Crystal & Symmetry & System & Theory & Remark & Result & experimental value \\
\hline
SnPbSeTe & P4/nmm & (100) surface plane, d$_{slab}$ = 6.6 Å & HSE06 & - & ionization potential (IP) 4.5 eV & - \\
W2Ni & I4/mmm & (110) surface, 9.0 Å film & PBEsol & - & work function φ 5.1 eV & - \\
Ga$_2$AlAsSb$_2$ & Imm2 & (010) surface plane, d$_{slab}$ = 8.6 Å & r2SCAN+rVV10 & doubtful: it includes the strain energy of another functional's geometry & surface formation energy 0.7 J/m2 & - \\
NaInO$_2$ & R$\bar{3}$m & (10$\bar{1}$0) surface plane, d$_{slab}$ = 5.7 Å & PBE & - & mean nearest-neighbour distance 2.143 Å; slab thickness between the outermost nuclei 9.088 Å; shortest interatomic distance 1.989 Å & - \\
SnSi$_4$C$_5$ & R3m & neutral antisite Sn on the Si sublattice (Sn$_{Si}$) (site 1 of 4), relative to the pure elements, supercell of 40 atoms & SevenNet-l3i5 (machine-learned potential) & - & formation energy 2.6 eV & - \\
Pb$_3$Zr$_2$TiO$_9$ & P3m1 & - & SevenNet-0 (machine-learned potential) & - & mean atomic volume 14 Å^3/atom & - \\
Cd$_2$PCl & R3m & (11$\bar{2}$0) surface plane, d$_{slab}$ = 8.6 Å & r2SCAN & - & mean nearest-neighbour distance 2.500 Å; slab thickness between the outermost nuclei 7.400 Å; shortest interatomic distance 2.418 Å & - \\
WTaSe$_3$Te & P3m1 & Fe-on-W substitution (Fe$_{W}$), 1 of 4 replaced & rev-vdW-DF2 & - & N(E) within ~0.4 eV of E$_F$ 0.490 states/eV per atom; spin polarization ratio near the Fermi energy 17.31 %; net μ$_{spin}$ per cell 1.317 μB; largest local spin magnetic moment μ$_{spin}$ 1.513 μB & - \\
Re2Mo2S3Se2Te3 & Cm & - & PBE & - & N(E) within ~0.4 eV of E$_F$ 0.410 states/eV per atom & - \\
NaCuO$_2$ & C2/m & Mg-on-Na substitution (Mg$_{Na}$), 1 of 12 replaced & rev-vdW-DF2 & doubtful: it includes the strain energy of another functional's geometry & energy of substitution -1.8 eV & - \\
InAlN$_2$ & P3m1 & (11$\bar{2}$0) surface plane, d$_{slab}$ = 6.6 Å & PBE & - & ionization potential (IP) 5.5 eV & - \\
3C-AlN & - & - & r2SCAN & - & Hill shear modulus 132.2 GPa; aggregate Young's modulus Y (VRH) 328.0 GPa; elastic stiffness constant C$_{11}$ 307.9 GPa; elastic stiffness constant C$_{12}$ 161.7 GPa; elastic stiffness constant C$_{44}$ 196.5 GPa; ν$_H$ 0.240 & AlN (P63mc): shear modulus = 128 GPa (isotropic average), Young's modulus = 345 GPa (bulk value); AlN (hexagonal, P63mc): Poisson's ratio = 0.25 (ceramic) \\